Calculated properties

We ran vdW-DF-C09 on P substituting for S in LuSBr (Pmmn) (1 in 8) and found that its calculated largest E_g near the Fermi energy is 1.844 eV and its calculated energy of the lowest unoccupied state relative to the highest occupied state is 0.101 eV.
When the (11-20) surface of Hf3N4 (R-3m) (5.1 Å film) is calculated with HSE12, the EA is 2.10 eV.
When a neutral C-site vacancy (VC) (next to 6 Nb) in CNbSnTi (P-3m1) (32-atom host supercell) is calculated with r²SCAN+SOC, the mean density of states in a window of roughly ±0.4 eV centred on E_F is 0.484 states/eV per atom.
We ran DFT (LDA) on a neutral S vacancy (site 1 of 2) in Cd4SSe3 (P3m1) (48-atom cell) and found that its calculated largest E_g near the Fermi energy is 0.603 eV and its calculated energy of the lowest unoccupied state relative to the highest occupied state is 0.603 eV.
We ran DFT (PBEsol) on Co2Se3 (cobalt(III) selenide) (R-3c) and found that its elastic tensor component C33 is 155.3 GPa, its elastic tensor component C44 is 77.52 GPa, its VRH Poisson's ratio is 0.296, its longitudinal acoustic velocity (polycrystalline average) is 5.393 km/s, its polycrystalline transverse sound velocity is 2.901 km/s and its elastic Debye temperature θ_D is 383.6 K.
We ran DFT (r2SCAN) on wolframite-type iron(II) molybdate (P2/c) and found that its magnetic moment is 0.67 μ_B/atom.
We ran PET-MAD-S 1.6 (machine-learned potential) on a neutral Sr-on-La antisite in Sr2Ca4La (P3m1) (28-atom cell, from the pure elements) and found that its formation energy E_f is 0.04 eV.
We ran DFT (PBEsol) on ScCu2Al (Fm-3m) and found that its volume is 14.4 A^3/atom.
When the (101) surface of CdSe (P42/mnm) (11.2 Å film) is calculated with hybrid DFT (HSE06), the mean nearest-neighbor separation is 2.585 Å, the film thickness measured between the outermost atomic centers is 9.492 Å and the minimum distance between any two atoms is 2.546 Å.
We ran MACE-MPA-0 (machine-learned potential) on GaOTi3 (Cmcm) and found that its volume is 13.6 A^3/atom.
We ran sX-LDA on CdPbS3Sn(11-20) (P3m1) (film thickness 8.1 Å) and found that its calculated E_gap is 1.76 eV.
When a neutral interstitial H atom (H_i) in AlFe3Y2 (P6_3/mmc) (36-atom host supercell) is calculated with hybrid DFT (HSE06) (remark: doubtful: the cells may be in different spin or electronic states, so their differences needn't come from the stated change), the mean density of states in a window of roughly ±0.4 eV centred on E_F is 0.477 states/eV per atom, the spin polarization around the Fermi energy is -27.45 %, the net μ_spin per cell is 41.43 μ_B and the maximum spin magnetic moment on a single atom is 2.888 μ_B.
We ran hybrid DFT (HSE06) on substitutional C on the O site (CO) (site 3 of 4) in Al3La4O10 (I4/mmm) (with 5% carbon) and found that its mean density of states in a window of roughly ±0.4 eV centred on E_F is 0.003 states/eV per atom.
We ran r²SCAN+D3(BJ)-ATM on the neutral Sn self-interstitial (Sn_i) in CdK2Sn (Cmcm) (supercell size: 32 atoms, reference: pure elements) (remark: doubtful: it includes the strain energy of another functional's geometry) and found that its formation energy E_f is 1.06 eV.
When Ag5Cu4 (P31m) is calculated with hybrid DFT (HSE06), the mean density of states in a window of roughly ±0.4 eV centred on E_F is 0.212 states/eV per atom.
We ran HSE06+D3(BJ) on NbW4S10 (Cm) and found that its mean density of states in a window of roughly ±0.4 eV centred on E_F is 0.175 states/eV per atom.
When Al3Ca3Ge2Pd(10-10) (P-62m) (film thickness 12.0 Å) is calculated with WC, the vacuum work function is 2.45 eV.
When a neutral Te-site vacancy (VTe) (next to 1 Pt and 2 Sn) in PtS6Sn3Te2 (Cm) (supercell size: 24 atoms, reference: pure elements) is calculated with DFT (LDA) (remark: doubtful: it includes the strain energy of another functional's geometry), the formation energy E_f is 1.22 eV.
When a neutral Zr-on-Ca antisite (ZrCa) in CaP4Y2Zr (P2/m) (32-atom host supercell) is calculated with DFT (r2SCAN), the mean density of states in a window of roughly ±0.4 eV centred on E_F is 0.170 states/eV per atom.
We ran hybrid DFT (HSE06) on substitutional Hg on the Al site (HgAl) (5-fold site) in Al2CoCu3Ti2 (Pm) (sublattice concentration 1/8) (remark: doubtful: the cell isn't fully relaxed) and found that its ΔE_sub is 1.18 eV.
We ran r²SCAN+rVV10 on a neutral Bi vacancy (site 1 of 2) in MnBi2GeS6 (R3) (30-atom cell) (remark: not the ground state; doubtful: the cells may differ in a second way, such as a distortion that only some of them made, so their differences needn't come from the stated change) and found that its calculated energy of the lowest unoccupied state relative to the highest occupied state is 0.071 eV.
We ran DFT (r2SCAN) on the neutral Ac self-interstitial (Ac_i) in AcCoIrO6 (P312) (27-atom host supercell) and found that its spin polarization around the Fermi energy is -4.16 %, its net μ_spin per cell is 1.956 μ_B and its maximum spin magnetic moment on a single atom is 0.973 μ_B.
When Pb6Se5Te(10-10) (P-3m1) (film thickness 7.5 Å) is calculated with hybrid DFT (HSE06), the ionization potential is 5.39 eV.
We ran DFT (r2SCAN) on a neutral Zn-site vacancy (VZn) (next to 6 Sc, 3 Zn and 2 Zr) in Sc2Zn2Zr3 (R3m) (supercell size: 28 atoms, reference: pure elements) and found that its formation energy E_f is 2.11 eV.
We ran DFT (LDA) on substitutional Mg on the Sn site (MgSn) in cubic tin dioxide (Pa-3) (sublattice concentration 1/16) and found that its net μ_spin per cell is 2 μ_B and its maximum spin magnetic moment on a single atom is 0.211 μ_B.
When substitutional Pb on the In site (PbIn) (3-fold site) in In2S (indium(I) sulfide) (R-3m) (sublattice concentration 1/16) is calculated with DFT (LDA) (remark: doubtful: it includes the strain energy of another functional's geometry), the ΔE_sub is 0.51 eV.
We ran hybrid DFT (HSE06) on BrCsO4(001) (I4_1/amd) (film thickness 18.5 Å) and found that its mean nearest-neighbor separation is 1.879 Å, its film thickness measured between the outermost atomic centers is 16.70 Å and its minimum distance between any two atoms is 1.608 Å.
When a neutral Hf-site vacancy (VHf) (8-fold site) in Hf3InRh4 (R-3m) (32-atom host supercell) is calculated with OFR2, the mean density of states in a window of roughly ±0.4 eV centred on E_F is 0.681 states/eV per atom.
When Co2HfSc(110) (P4/mmm) (film thickness 8.8 Å) is calculated with hybrid DFT (HSE06) (remark: doubtful: it includes the strain energy of another functional's geometry), the surface energy is 2.04 J/m².
When the (11-20) surface of Mn4AuC2As (P-6m2) (4.4 Å film) is calculated with HSE12s, the calculated E_gap is 0.00 eV.
When CsP2Ru2 (I4/mmm) is calculated with DFT (PBEsol), the bulk modulus K is 56 GPa.
When Nb6RhW (I4/mmm) is calculated with r²SCAN+SOC, the mean density of states in a window of roughly ±0.2 eV centred on E_F is 0.675 states/eV per atom.